Simulation summary

Within PBE+D3, ordered In0.75Ga0.25Se0.25S0.75 (space group Pm) (remark: doubtful: it includes the strain energy of another functional's geometry) is found to have an energy of mixing from In3GaSe4 and In3GaS4 in the Pm structure of 4.178 meV/atom.